RPBE//rev-vdW-DF2 predicts that Mo(cyclo[C(CHCH3)CHCHCHCHCH])(PhEt) adsorbed on Mo(110) precovered with 4.6 CN per nm² (1.75 nm² cell, PhEt: ethylbenzene) (remark: the same calculation in rev-vdW-DF2 missed its lab check on clean surfaces; it binds differently on the clean surface) has a weakening of adsorption relative to the clean surface (positive if weaker) of 3.36 eV.